First-principles data

When the (001) surface of PdSi (P213) (4.9 Å film) is calculated with optB88-vdW (remark: doubtful), the DOS within ~0.2 eV of E_F is 0.245 states/eV per atom.
When Hg4SnGeSe8 (C2) is calculated with DFT-PBE, the a-axis length is 8.301 angstrom, the b lattice parameter is 11.85 angstrom and the cell parameter along the c axis is 8.304 angstrom.
When a neutral interstitial F atom in AlGaB4N6 (Pm, no. 6) (24-atom supercell, elemental reference states) is calculated with MS2 (remark: doubtful: it includes the strain energy of another functional's geometry), the E_f is 3.08 eV.
We ran DFT-PBEsol on intermetallic YNiPt4 (Cmmm, no. 65) and found that its formation energy is -0.65 eV/atom.
When SrZnNF(100) (P4/nmm, no. 129) (5.5-Å-thick slab) is calculated with DFT-PBEsol, the average nearest-neighbor distance ⟨d_NN⟩ is 2.149 angstrom, the distance between the top and bottom atomic planes of the slab is 4.175 angstrom and the shortest interatomic contact is 1.871 angstrom.
When InGa3O6 (R3) is calculated with DFT-PBEsol, the ω_max(Γ) of the simulation cell is 648.5 cm⁻¹ and the enthalpy of mixing ΔH_mix from the R-3c end members Ga2O3 and In2O3 is 21.35 meV/atom.
When the (11-20) surface of MgAg (R-3m) (4.5 Å film) is calculated with BLYP (remark: doubtful: it includes the strain energy of another functional's geometry), the surface energy γ is 0.56 J/m2.
We ran MACE-MPA-0 (machine-learned potential) on fcc Ni(001) (5.3-Å-thick slab) and found that its surface energy γ is 2.64 J/m2. Experimentally, Ni (Fm-3m) has a mean surface energy of 2.28 J/m² (solid-vapor surface).